DFT results

We ran PBEsol ΔSCF on r²SCAN+rVV10 geometries on a surface Al atom (bonded to 3 O, and to Cl of the adsorbate; 0.5 Å above the adsorbate-free surface's top heavy atom) beside reacted Cl2 (split into Cl (on O) and Cl (on Al)) on bare (0001) surface of α-Al₂O₃ (coverage 0.73 per nm²) (remark: its lab check passed, but had no case like this; its calibration, in a metal, may not carry over; other products may be lower) and found that its core-level Al 2p3/2 binding energy (from the vacuum level of the adsorbate-free surface, calibrated to one measured line) is 77.68 eV.